DFT results

When a neutral missing nitrogen atom (Va<sub>N</sub>) (next to 3 Nb and 3 Ta) in trigonal TaNbVN<sub>3</sub> in P3m1, trigonal (periodic cell with 24 atoms) is calculated with LAK, the density of states within about 0.4 eV of the Fermi energy is 0.208 states/eV per atom.
We ran GGA-PBEsol on HfTiGa2As2 in C2 and found that its density of states within about 0.4 eV of the Fermi energy is 0.336 states/eV per atom.